Computed values

r²SCAN predicts that zinc nickel oxide (ZnNi$_3$O$_4$) [No. 221] has a formation energy per atom of -1.25 eV/atom.